DFT results

formula, system, method, remark, 0/-1 trap level above the GaN valence band edge [eV]
vacancy on the Ga site near the interface of SiO2 on both polar surfaces of GaN, "3.3 Å into the GaN from interface 1, the Ga face, (0001), of GaN against SiO2, at a site bonded to 4 N", TASK, one site in one model; the same calculation in HSE06 missed its lab check, 0.31